First-principles data

At the LAK level, Al$_2$NP(11-20) surface (P3m1, no. 156) (thickness t = 5.2 Å) shows a conduction band minimum below the vacuum level of 3.63 eV. At the PBE level, a 2D slab of rhombohedral tungsten(IV) sulfide (4-layer slab) (remark: doubtful) shows a conduction band minimum below the vacuum level of 3.89 eV. At the HSE06 level, ordered InTe$_{0.5}$S$_{0.5}$(100) surface (Pmn2$_1$, no. 31) (thickness t = 8.4 Å) shows a conduction band minimum below the vacuum level of 4.40 eV. At the PBE level, CsRbPtCl$_6$(110) surface (F-43m, no. 216) (thickness t = 3.7 Å) shows a conduction band minimum below the vacuum level of 4.33 eV. At the PBE level, GeSi$_2$N$_4$(010) surface (P2$_1$/m, no. 11) (thickness t = 7.4 Å) shows a conduction band minimum below the vacuum level of 4.81 eV. At the PBE level, the (110) surface of NbP (I41md) (8.2 Å film) shows a conduction band minimum below the vacuum level of 3.67 eV. According to HSE06, PbSnSSe(11-20) surface (R3m, no. 160) (thickness t = 8.4 Å) has a conduction band minimum below the vacuum level of 3.41 eV. At the PBE level, a 2D slab of H$_2$Al$_2$S$_3$O (remark: doubtful) shows a conduction band minimum below the vacuum level of 2.93 eV.